DFT results

| Crystal | System | Method | Calculated smallest direct gap [eV] |
|---|---|---|---|
| lithium thallium chloride Li2TlCl3 | film with its surfaces parallel to the (010) planes, film thickness ~8 Å, plane indexed on the ordered lattice, In replacing the outermost Tl atoms | HSE06 | 4.110 |